HfSnO4 (Cmmm), neutral missing Hf atom, 24 atoms/cell; GGA-PBE; net spin magnetisation per cell 3.967 Bohr magnetons; maximum spin magnetic moment on a single atom 0.590 Bohr magnetons
Ca3Au3PSb2 (P-6); r²SCAN; electronic density of states near the Fermi level (within about 0.4 eV) 0.114 states/eV per atom